First-principles data

ordered Mg₃Ta₀.₅Nb₀.₅N₃ (space group Amm2, orthorhombic) by Hartree-Fock+SOC (remark: doubtful: it includes the strain energy of another functional's geometry) -> enthalpy of mixing ΔH_mix from the Cmcm end members Mg₃TaN₃ and Mg₃NbN₃ -0.004 meV atom⁻¹